Within r2SCAN+D3(BJ), a (010)-oriented surface of monoclinic magnesium zinc oxide (MgZn₃O₄) [P2₁/m, no. 11] (6.0 Å film) is found to have a conduction band minimum below the vacuum level of 4.15 eV.
hexagonal intermetallic SrPd₂Al (101̄0) [P6₃/mmc, no. 194] (11.3 Å film) was studied in GAM (remark: doubtful: it includes the strain energy of another functional's geometry), where its surface energy equals 0.99 J m⁻².
Within PBEsol+D3(BJ), a neutral Sn-on-Ga antisite in ZnGa2SnO6 [P-3m1] (40-atom cell, from the pure elements) (remark: doubtful: it includes the strain energy of another functional's geometry) is found to have an E_f of 1.75 eV.
Mg substituting for Al (site 2 of 6) in GaAl6NP6 [Cm] (1 in 18) was studied in r2SCAN (remark: doubtful), where its substitution energy equals 1.39 eV.